Within PBEsol ΔSCF on r²SCAN+rVV10 geometries, a surface Al atom (bonded to F and 3 O; 1.6 Å below the adsorbate-free surface's top heavy atom) beside intact adsorbed AlMe2Cl on a-Al2O3 (7.2 F/nm²) (coverage 0.90 per nm²) (remark: its lab check passed, but had no case like this; one small patch, and a learned potential made the glass; the surface is metastable, as it has a lower form; a bond of the surface opens) is found to have a binding energy offset of the aluminum 2p3/2 photoemission peak from the substrate's own peak of -0.13 eV.
Within r²SCAN ΔSCF on r²SCAN+rVV10 geometries, a surface Al atom (bonded to 6 Ru and Al, and to O of the adsorbate; 0.1 Å above the adsorbate-free surface's top heavy atom; one of 2 alike) beside reacted O2 (split into 2 × O (on Al and Ru)) on bare RuAl(110) (coverage 1.00 per nm²) (remark: its lab check passed, but had no case like this; other products may be lower) is found to have a binding energy offset of the aluminum 2p3/2 photoemission peak from the substrate's own peak of 0.50 eV, an Al 2p3/2 core-level shift excluding final-state screening, relative to the same line of the substrate of 0.51 eV and an Al 2p3/2 final-state shift vs. the substrate line of -0.01 eV.
Within r²SCAN ΔSCF on r²SCAN+rVV10 geometries, an Al atom (bonded to O and 2 C, and to N of the surface) of intact adsorbed AlMe2(OiPr) on AlN(0001), with NH2 on three in four of the top Al atoms and NH3 on the rest (coverage 1.00 per nm²) (remark: not checked against measurements; the slab has an unscreened polarization field) is found to have an Al 2p3/2 XPS chemical shift with respect to Al bound to O and 2 C in gas-phase dimethylaluminium isopropoxide of -2.72 eV, an initial-state part of the Al 2p3/2 shift (relative to Al bonded to O and 2 C in gaseous AlMe2(OiPr)) of -1.46 eV and a final-state (screening) part of the Al 2p3/2 shift (relative to Al bonded to O and 2 C in gaseous AlMe2(OiPr)) of -1.26 eV.
A surface Al atom (bonded to 6 Ni and 3 Al, and to O of the adsorbate; 0.1 Å above the adsorbate-free surface's top heavy atom) beside reacted W(CO)6 (split into C5O5W (on Al and Ni) and CO (on Ni)) on clean NiAl(110) slab (coverage 1.08 per nm²) was studied in PBEsol ΔSCF on r²SCAN+rVV10 geometries (remark: its lab check passed, but had no case like this; other products may be lower), where its binding energy offset of the aluminum 2p3/2 photoemission peak from the substrate's own peak equals 0.48 eV.